First-principles data

r²SCAN + Boltzmann transport with a constant relaxation time predicts that hexagonal close-packed Pb (r2SCAN structure) (remark: this method missed its lab check on Hall coefficients for a constant mean free path; a component's sign depends on the scattering that is assumed) has a weak-field ordinary Hall coefficient at 295 K with the magnetic field along the a axis of -0.149 ×10⁻¹⁰ m³/C, a low-field ordinary Hall coefficient RH at 295 K for B ∥ c of 0.211 ×10⁻¹⁰ m³/C and a directional mean of the ordinary Hall coefficient for ωcτ ≪ 1 at 295 K (RH < 0 for electrons) of -0.029 ×10⁻¹⁰ m³/C. r²SCAN + Boltzmann transport with a constant mean free path predicts that monoclinic Nb6C5 (space group C2/m) (r2SCAN structure, axes c < a < b) (remark: this method missed its lab check; the bands' parts of the mean Hall coefficient nearly cancel, so unequal scattering could change even its sign) has a directional mean of the ordinary Hall coefficient for ωcτ ≪ 1 at 295 K (RH < 0 for electrons) of -2.78 ×10⁻¹⁰ m³/C. PBEsol + Boltzmann transport with a constant relaxation time gives perovskite AlTi3N (r2SCAN structure) (remark: the same calculation in r2SCAN missed its lab check on Hall coefficients for a constant mean free path; the lattice has imaginary phonons at 295 K in one or more functionals) an ordinary Hall coefficient R0 in the weak-field limit at 295 K (negative for electron-like carriers) of 7.81 ×10⁻¹⁰ m³/C. HSE06 + Boltzmann transport with a constant mean free path gives RhLa2Si3 (space group P6/mmm) (r2SCAN structure) (remark: the same calculation in r2SCAN missed its lab check) a weak-field ordinary Hall coefficient at 295 K with the magnetic field along the a axis of -0.076 ×10⁻¹⁰ m³/C, a low-field ordinary Hall coefficient RH at 295 K for B ∥ c of 24.6 ×10⁻¹⁰ m³/C and a directional mean of the ordinary Hall coefficient for ωcτ ≪ 1 at 295 K (RH < 0 for electrons) of 8.15 ×10⁻¹⁰ m³/C. LAK + Boltzmann transport with a constant relaxation time predicts that half-Heusler RuHfSb (r2SCAN structure) (remark: the same calculation in r2SCAN missed its lab check on Hall coefficients for a constant mean free path) has an ordinary Hall coefficient R0 in the weak-field limit at 295 K (negative for electron-like carriers) of 2.40 ×10⁻¹⁰ m³/C. r²SCAN + spin-orbit coupling + Boltzmann transport with a constant relaxation time gives Al7Ag2Ca3 (space group R-3m) (r2SCAN structure) (remark: the same calculation in r2SCAN missed its lab check on Hall coefficients for a constant mean free path; the mean Hall coefficient's sign depends on the scattering that is assumed) a weak-field ordinary Hall coefficient at 295 K with the magnetic field along the a axis of -0.579 ×10⁻¹⁰ m³/C, a low-field ordinary Hall coefficient RH at 295 K for B ∥ c of 2.17 ×10⁻¹⁰ m³/C and a directional mean of the ordinary Hall coefficient for ωcτ ≪ 1 at 295 K (RH < 0 for electrons) of 0.337 ×10⁻¹⁰ m³/C. r²SCAN + spin-orbit coupling + Boltzmann transport with a constant mean free path predicts that La7Rh3 (space group P63mc) (r2SCAN structure) (remark: the same calculation in r2SCAN missed its lab check) has a weak-field ordinary Hall coefficient at 295 K with the magnetic field along the a axis of 2.16 ×10⁻¹⁰ m³/C, a low-field ordinary Hall coefficient RH at 295 K for B ∥ c of 3.72 ×10⁻¹⁰ m³/C and a directional mean of the ordinary Hall coefficient for ωcτ ≪ 1 at 295 K (RH < 0 for electrons) of 2.68 ×10⁻¹⁰ m³/C. r²SCAN + spin-orbit coupling + Boltzmann transport with a constant mean free path gives TiRhSi (space group Pnma) (r2SCAN structure, axes b < a < c) (remark: the same calculation in r2SCAN missed its lab check; a component's sign depends on the scattering that is assumed) a weak-field ordinary Hall coefficient at 295 K with the magnetic field along the a axis of -0.745 ×10⁻¹⁰ m³/C, a low-field Hall coefficient R0 for H ∥ b at T = 295 K of 2.26 ×10⁻¹⁰ m³/C, a low-field ordinary Hall coefficient RH at 295 K for B ∥ c of 0.562 ×10⁻¹⁰ m³/C and a directional mean of the ordinary Hall coefficient for ωcτ ≪ 1 at 295 K (RH < 0 for electrons) of 0.692 ×10⁻¹⁰ m³/C. LAK + Boltzmann transport with a constant mean free path gives Cu5Ca (space group P6/mmm) (r2SCAN structure) (remark: the same calculation in r2SCAN missed its lab check) a weak-field ordinary Hall coefficient at 295 K with the magnetic field along the a axis of -0.833 ×10⁻¹⁰ m³/C, a low-field ordinary Hall coefficient RH at 295 K for B ∥ c of -2.41 ×10⁻¹⁰ m³/C and a directional mean of the ordinary Hall coefficient for ωcτ ≪ 1 at 295 K (RH < 0 for electrons) of -1.36 ×10⁻¹⁰ m³/C. r²SCAN + spin-orbit coupling + Boltzmann transport with a constant mean free path gives Rh2BaP2 (space group I4/mmm) (r2SCAN structure) (remark: the same calculation in r2SCAN missed its lab check; a component's sign depends on the scattering that is assumed) a weak-field ordinary Hall coefficient at 295 K with the magnetic field along the a axis of -1.23 ×10⁻¹⁰ m³/C, a low-field ordinary Hall coefficient RH at 295 K for B ∥ c of -0.867 ×10⁻¹⁰ m³/C and a directional mean of the ordinary Hall coefficient for ωcτ ≪ 1 at 295 K (RH < 0 for electrons) of -1.11 ×10⁻¹⁰ m³/C. LAK + Boltzmann transport with a constant mean free path predicts that GaPtHf (space group P-62c) (r2SCAN structure) (remark: the same calculation in r2SCAN missed its lab check; a component's sign depends on the scattering that is assumed; so anisotropic that a polycrystal's value can lie far from the mean) has a weak-field ordinary Hall coefficient at 295 K with the magnetic field along the a axis of -2.40 ×10⁻¹⁰ m³/C, a low-field ordinary Hall coefficient RH at 295 K for B ∥ c of -8.38 ×10⁻¹⁰ m³/C and a directional mean of the ordinary Hall coefficient for ωcτ ≪ 1 at 295 K (RH < 0 for electrons) of -4.39 ×10⁻¹⁰ m³/C. LAK + Boltzmann transport with a constant relaxation time predicts that 1H-CaAlSi (space group P-6m2) (r2SCAN structure) (remark: the same calculation in r2SCAN missed its lab check on Hall coefficients for a constant mean free path; the mean Hall coefficient's sign depends on the scattering that is assumed) has a weak-field ordinary Hall coefficient at 295 K with the magnetic field along the a axis of 0.695 ×10⁻¹⁰ m³/C, a low-field ordinary Hall coefficient RH at 295 K for B ∥ c of 0.235 ×10⁻¹⁰ m³/C and a directional mean of the ordinary Hall coefficient for ωcτ ≪ 1 at 295 K (RH < 0 for electrons) of 0.542 ×10⁻¹⁰ m³/C. PBEsol + Boltzmann transport with a constant relaxation time gives OsLu3 (space group Pnma) (r2SCAN structure, axes c < a < b) (remark: the same calculation in r2SCAN missed its lab check on Hall coefficients for a constant mean free path) a weak-field ordinary Hall coefficient at 295 K with the magnetic field along the a axis of -4.02 ×10⁻¹⁰ m³/C, a low-field Hall coefficient R0 for H ∥ b at T = 295 K of -9.33 ×10⁻¹⁰ m³/C, a low-field ordinary Hall coefficient RH at 295 K for B ∥ c of -6.13 ×10⁻¹⁰ m³/C and a directional mean of the ordinary Hall coefficient for ωcτ ≪ 1 at 295 K (RH < 0 for electrons) of -6.49 ×10⁻¹⁰ m³/C. PBEsol + Boltzmann transport with a constant mean free path gives Li2AuSn2 (space group I41/amd) (r2SCAN structure) (remark: the same calculation in r2SCAN missed its lab check) a weak-field ordinary Hall coefficient at 295 K with the magnetic field along the a axis of 7.82 ×10⁻¹⁰ m³/C, a low-field ordinary Hall coefficient RH at 295 K for B ∥ c of 2.21 ×10⁻¹⁰ m³/C and a directional mean of the ordinary Hall coefficient for ωcτ ≪ 1 at 295 K (RH < 0 for electrons) of 5.95 ×10⁻¹⁰ m³/C. PBEsol + Boltzmann transport with a constant relaxation time predicts that Be5Hf (space group P6/mmm) (r2SCAN structure) (remark: the same calculation in r2SCAN missed its lab check on Hall coefficients for a constant mean free path) has a weak-field ordinary Hall coefficient at 295 K with the magnetic field along the a axis of 6.96 ×10⁻¹⁰ m³/C, a low-field ordinary Hall coefficient RH at 295 K for B ∥ c of 10.1 ×10⁻¹⁰ m³/C and a directional mean of the ordinary Hall coefficient for ωcτ ≪ 1 at 295 K (RH < 0 for electrons) of 8.02 ×10⁻¹⁰ m³/C. HSE06 + Boltzmann transport with a constant relaxation time gives rock-salt YP (space group Fm-3m) (r2SCAN structure) (remark: the same calculation in r2SCAN missed its lab check on Hall coefficients for a constant mean free path; its Fermi surface is small, so slight doping could change this greatly) an ordinary Hall coefficient R0 in the weak-field limit at 295 K (negative for electron-like carriers) of -47.0 ×10⁻¹⁰ m³/C. HSE06 + Boltzmann transport with a constant mean free path gives Mg3TiNi2 (space group Fd-3m) (r2SCAN structure) (remark: the same calculation in r2SCAN missed its lab check) an ordinary Hall coefficient R0 in the weak-field limit at 295 K (negative for electron-like carriers) of 2.66 ×10⁻¹⁰ m³/C. PBEsol + Boltzmann transport with a constant relaxation time predicts that hexagonal NiMg2 (r2SCAN structure) (remark: the same calculation in r2SCAN missed its lab check on Hall coefficients for a constant mean free path; the mean Hall coefficient's sign depends on the scattering that is assumed) has a weak-field ordinary Hall coefficient at 295 K with the magnetic field along the a axis of 1.20 ×10⁻¹⁰ m³/C, a low-field ordinary Hall coefficient RH at 295 K for B ∥ c of 0.506 ×10⁻¹⁰ m³/C and a directional mean of the ordinary Hall coefficient for ωcτ ≪ 1 at 295 K (RH < 0 for electrons) of 0.968 ×10⁻¹⁰ m³/C. PBEsol + Boltzmann transport with a constant mean free path gives SnCdLi2 (space group Fm-3m) (r2SCAN structure) (remark: the same calculation in r2SCAN missed its lab check; the lattice has imaginary phonons at 295 K in one or more functionals; the mean Hall coefficient's sign depends on the scattering that is assumed) an ordinary Hall coefficient R0 in the weak-field limit at 295 K (negative for electron-like carriers) of 0.977 ×10⁻¹⁰ m³/C. PBEsol + Boltzmann transport with a constant mean free path predicts that InAg2Mg (space group Fm-3m) (r2SCAN structure) (remark: the same calculation in r2SCAN missed its lab check; the lattice has imaginary phonons at 295 K in one or more functionals) has an ordinary Hall coefficient R0 in the weak-field limit at 295 K (negative for electron-like carriers) of 2.25 ×10⁻¹⁰ m³/C. r²SCAN + spin-orbit coupling + Boltzmann transport with a constant relaxation time gives PdScGe (space group P-62m) (r2SCAN structure) (remark: the same calculation in r2SCAN missed its lab check on Hall coefficients for a constant mean free path) a weak-field ordinary Hall coefficient at 295 K with the magnetic field along the a axis of 1.47 ×10⁻¹⁰ m³/C, a low-field ordinary Hall coefficient RH at 295 K for B ∥ c of 1.14 ×10⁻¹⁰ m³/C and a directional mean of the ordinary Hall coefficient for ωcτ ≪ 1 at 295 K (RH < 0 for electrons) of 1.36 ×10⁻¹⁰ m³/C. LAK + Boltzmann transport with a constant relaxation time predicts that Rh5Sr2B4 (space group Fmmm) (r2SCAN structure, axes a < b < c) (remark: the same calculation in r2SCAN missed its lab check on Hall coefficients for a constant mean free path) has a weak-field ordinary Hall coefficient at 295 K with the magnetic field along the a axis of 3.48 ×10⁻¹⁰ m³/C, a low-field Hall coefficient R0 for H ∥ b at T = 295 K of 7.02 ×10⁻¹⁰ m³/C, a low-field ordinary Hall coefficient RH at 295 K for B ∥ c of 7.39 ×10⁻¹⁰ m³/C and a directional mean of the ordinary Hall coefficient for ωcτ ≪ 1 at 295 K (RH < 0 for electrons) of 5.97 ×10⁻¹⁰ m³/C. HSE06 + Boltzmann transport with a constant mean free path predicts that ThCr2Si2-type Pd2SrSb2 (r2SCAN structure) (remark: the same calculation in r2SCAN missed its lab check) has a weak-field ordinary Hall coefficient at 295 K with the magnetic field along the a axis of 1.01 ×10⁻¹⁰ m³/C, a low-field ordinary Hall coefficient RH at 295 K for B ∥ c of -0.825 ×10⁻¹⁰ m³/C and a directional mean of the ordinary Hall coefficient for ωcτ ≪ 1 at 295 K (RH < 0 for electrons) of 0.400 ×10⁻¹⁰ m³/C. LAK + Boltzmann transport with a constant relaxation time gives Ga2Zr (space group Cmmm) (r2SCAN structure, axes a < c < b) (remark: the same calculation in r2SCAN missed its lab check on Hall coefficients for a constant mean free path; a component's sign depends on the scattering that is assumed) a weak-field ordinary Hall coefficient at 295 K with the magnetic field along the a axis of -3.06 ×10⁻¹⁰ m³/C, a low-field Hall coefficient R0 for H ∥ b at T = 295 K of 2.79 ×10⁻¹⁰ m³/C, a low-field ordinary Hall coefficient RH at 295 K for B ∥ c of 3.00 ×10⁻¹⁰ m³/C and a directional mean of the ordinary Hall coefficient for ωcτ ≪ 1 at 295 K (RH < 0 for electrons) of 0.908 ×10⁻¹⁰ m³/C.